Computed values

r2SCAN+rVV10 gives monoclinic ordered Sc2MnFeSi1.5Ge0.5 [Pm] (2/2 superlattice) (remark: doubtful: it includes the strain energy of another functional's geometry) a formation enthalpy of -0.7 eV/atom.